First-principles data

Cd2RaP2 (space group I4/mmm), (100)-oriented surface, 8.5-Å-thick slab by mTASK -> electron affinity 1.88 eV
Rh4CrTi5 (space group P4/mmm) by r²SCAN -> density of states within about 0.2 eV of the Fermi level 0.798 states/eV per atom
OsSi2 (space group Cmce), (001) surface, 10.3 Å film by HSE -> work function 4.89 eV
Ti2SiAsTe2, neutral As-on-Ti antisite defect in a sheet, 24 atoms per supercell, pure elements as reference by BEEF-vdW (remark: doubtful: it includes the strain energy of another functional's geometry) -> formation energy 3.45 eV
OsTe2 (space group Pnnm), (010) surface, 16.0 Å film by r²SCAN+rVV10 (remark: doubtful: it includes the strain energy of another functional's geometry) -> surface energy 1.38 J/m2
MnMg15 (space group P-6m2), Zn substitutional on Mg (site 2 of 5), substitution level 1/30 by HISS -> density of states within about 0.4 eV of the Fermi level 0.316 states/eV per atom, spin polarisation near the Fermi level -4.56 %, net spin moment of the cell 8.951 μB, largest spin moment on one atom 4.722 μB
W2MoO8 (space group Amm2) by r²SCAN+rVV10 (remark: doubtful: it includes the strain energy of another functional's geometry) -> formation energy -2.22 eV/atom
ZnCuPt2 (space group R-3m) by DFT-LDA -> density of states within about 0.2 eV of the Fermi level 0.481 states/eV per atom, mean Fermi velocity 6.971 10⁵ m/s
SnNiMg14 (space group P-6m2), neutral interstitial C atom, 32-atom host supercell by DFT-LDA (remark: doubtful: the cells may differ in a second way, such as a distortion that only some of them made, so their differences needn't come from the stated change) -> density of states within about 0.4 eV of the Fermi level 0.343 states/eV per atom
hexagonal NiAgO2 (space group P63/mmc), Mg substitutional on Ag, substitution level 1/8 by GGA-PBEsol -> substitution energy -1.95 eV
Hf3Se2 (space group I4/mmm), two-dimensional (2D) nanosheet, 2-layer by optB86b-vdW -> density of states within about 0.2 eV of the Fermi level 0.311 states/eV per atom
InPdBa (space group P213) by PET-OMat-S (machine-learned potential) -> volume 32.2 Å³/atom
MnMg5S6 (space group C2/m) by HSE -> calculated widest gap near the Fermi level 3.045 eV, calculated gap between filled and empty levels 3.045 eV, largest spin moment on one atom 4.576 μB
NbZrO4 (space group C2/m) by r²SCAN -> shortest distance between two atoms 1.896 Å
RhLa3Se2 (space group I4/mmm) by GGA-PBEsol (remark: without LO-TO splitting) -> highest zone-center phonon 175 cm-1
Nb6CN2 (space group P312), O substitutional on N (site 2 of 2), substitution level 1/6 by PBEsol+DMFT -> largest lasting moment of a d shell in the paramagnet 0.055 μB, largest instantaneous moment of a d shell 1.684 μB
Ta4Pt (space group I4/m), neutral Pt vacancy, 25-atom cell, Ta-rich by GGA-PBEsol -> formation energy 2.66 eV
Ir2CuZn5 (space group I4/mmm), In substituting for Zn (next to 2 Cu, 4 Ir and 6 Zn), 1 in 20 by GGA-PBEsol -> density of states within about 0.4 eV of the Fermi level 0.368 states/eV per atom
rock-salt ScSe (space group Fm-3m), Re substitutional on Sc, 25% Re doping by r²SCAN -> density of states within about 0.4 eV of the Fermi level 0.548 states/eV per atom
Co4IrTa (space group F-43m), Rh substitutional on Co, substitution level 1/16 by r²SCAN -> density of states within about 0.4 eV of the Fermi level 0.977 states/eV per atom, spin polarisation near the Fermi level -56.37 %, net spin moment of the cell 27.78 μB, largest spin moment on one atom 1.906 μB
CrSbS3 (space group Pnma), (001)-oriented surface, 18.8-Å-thick slab by DFT-LDA -> magnetic moment 0.60 μB/atom
GaCoFeTi (space group F-43m) by DFT-LDA (remark: doubtful: it includes the strain energy of another functional's geometry) -> formation energy -0.52 eV/atom
PuWC2 (space group Pnma), neutral Pu vacancy, 32-atom cell by MS0 -> density of states within about 0.4 eV of the Fermi level 1.194 states/eV per atom, spin polarisation near the Fermi level 11.18 %, net spin moment of the cell 4.662 μB, largest spin moment on one atom 4.253 μB
A15 IrTi3, Li substitutional on Ti, substitution level 1/24 by GGA-PBEsol -> density of states within about 0.4 eV of the Fermi level 1.267 states/eV per atom
Ga3ZnY3Ge2 (space group P-62m), (10-10)-oriented surface, 12.2-Å-thick slab by GGA-PBEsol -> surface energy 1.14 J/m2
InNbTaC (space group P-6m2), (11-20)-oriented surface, 6.3-Å-thick slab by HISS -> work function 3.80 eV
ZnHgCd3S5 (space group R3m) by r²SCAN -> volume 24.3 Å³/atom
Pd5TiSb (space group P4/mmm) by r²SCAN -> lattice constant a 3.958 Å, lattice constant c 7.471 Å
Cd5PbS3Te3 (space group Cm), neutral Pb-on-Cd antisite defect (site 4 of 5), 36 atoms per supercell, pure elements as reference by optPBE-vdW (remark: doubtful: it includes the strain energy of another functional's geometry) -> formation energy 0.60 eV
CrLaP2O8 (space group P-3), neutral P-site vacancy, 36 atoms per supercell, pure elements as reference by r²SCAN+rVV10 (remark: doubtful: it includes the strain energy of another functional's geometry) -> formation energy 11.68 eV
Ga3In3Se8 (space group R-3m), neutral Ga-on-Se antisite defect (next to 1 Ga and 3 In), 28-atom host supercell by HSE -> density of states within about 0.4 eV of the Fermi level 0.187 states/eV per atom
Mg3Zn4S2Se5 (space group R3m), Sb substituting for S (next to 4 Zn), 1 in 6 by HSE -> lattice constant a 4.084 Å, lattice constant c 69.62 Å, mean distance from the doped site to its 4 nearest neighbours 2.643 Å, change in volume per atom 1.945 %